First-principles data

compound; symmetry; method; polycrystalline longitudinal sound velocity [km s⁻¹]; aggregate shear-wave velocity V_S [km s⁻¹]; Debye temperature (elastic) [K]
NbMnFeSn; F-43m; PET-OMat-S (machine-learned potential); 5.941; 3.219; 437.9
TiTaNi; Fmmm; DFT (PBEsol); 4.954; 2.257; 308.9
Ti3Cu; Pm-3n; MACE-MPA-0 (machine-learned potential); 5.802; 3.129; 416.7
Au4Ca4BiSb3; P-43m; DFT (PBEsol); 3.561; 1.924; 217.2
V3NbC2N2; Pmm2; DFT (PBEsol); 9.213; 5.285; 831.9
Rb2Pt; Fm-3m; PET-MAD-S 1.6+D3(BJ) (machine-learned potential); 2.269; 1.131; 111.8
CuAgB2S4; I-4; DFT (PBEsol); 6.261; 3.205; 435.8
BaCa3Pd; Pm-3m; DFT (r2SCAN); 3.536; 1.903; 186.5
Sc3CPb; Pm-3m; PET-OMAD-S (machine-learned potential); 5.610; 3.499; 435.7
Al3P2As; Imm2; DFT (r2SCAN); 7.332; 4.192; 500.8
ZrTiCu; Imma; DFT (PBEsol); 5.089; 2.422; 318.0
Li2Ca2Br5Cl; P1; hybrid DFT (HSE06); 3.315; 1.806; 198.3